First-principles data

Task: estimate the vdW-DF-cx result for ordered W0.5Mo0.5Se2 [P-6m2] ((0001) plane strained biaxially by +3%).
Answer: E_strain 23.65 meV atom⁻¹ and mean in-plane normal stress in the tension-positive convention 5.801 GPa

Q: What does SevenNet-l3i5 (machine-learned potential) give for ordered Ta0.5Nb0.5 [Cmmm] ([010], [001] shear strain component = +0.75%)?
A: The E_strain is 0.114 meV atom⁻¹ and the shear stress is 0.258 GPa.